crystal & space group & system & theory & remark & result \\
\hline
VAs & Cmcm & - & DFT (r2SCAN) & - & one-dimensional rms displacement of V atoms at 0 K 0.042 Å; one-dimensional rms displacement of As atoms at 0 K 0.037 Å \\
Pr5C2Cl9 & P-1 & - & DFT (r2SCAN) & has imaginary modes; without LO-TO splitting & highest phonon wavenumber at q = 0 (without LO–TO splitting) 1133 cm⁻¹ \\
Ca2 Mg1 O6 Pt1 & P2$_{1}$/c & - & DFT (r2SCAN) & - & one-dimensional rms displacement of Ca atoms at 298 K 0.086 Å; one-dimensional rms displacement of Mg atoms at 298 K 0.071 Å; one-dimensional rms displacement of Pt atoms at 298 K 0.055 Å; one-dimensional rms displacement of O atoms at 298 K 0.083 Å \\
B2 C1 Ir2 La1 & I4/mmm & - & DFT (r2SCAN) & - & one-dimensional rms displacement of La atoms at 0 K 0.034 Å; one-dimensional rms displacement of Ir atoms at 0 K 0.027 Å; one-dimensional rms displacement of B atoms at 0 K 0.058 Å; one-dimensional rms displacement of C atoms at 0 K 0.056 Å \\
Co3 Ni1 O8 & R$\bar{3}$m & - & r2SCAN+U+rVV10 & - & average self-force constant of Ni 604 N/m; average self-force constant of Co 538 N/m; average self-force constant of O 267 N/m \\
Ag1 Bi1 Ca1 F6 & P4$_{2}$nm & electrons & r2SCAN with spin–orbit coupling & The electrons are so heavy that they may hop rather than move in bands, which the calculation assumes & S (600 K, doping 1e+18 cm⁻³) -798 μV/K; S (600 K, doping 1e+19 cm⁻³) -599 μV/K; S (600 K, doping 1e+20 cm⁻³) -401 μV/K; S (600 K, doping 1e+21 cm⁻³) -199 μV/K \\
half-Heusler HfRhAs & F$\bar{4}$3m & - & DFT (r2SCAN) & without LO-TO splitting & highest phonon wavenumber at q = 0 (without LO–TO splitting) 211 cm⁻¹ \\
L12 Cu$_{3}$Ag & - & 600 K & DFT (r2SCAN) & - & Λ$_{median}$ of heat-carrying phonons 3.0 nm; median speed of heat-carrying phonons 2.4 km s⁻¹; median relaxation time τ of the heat carriers 1.1 ps \\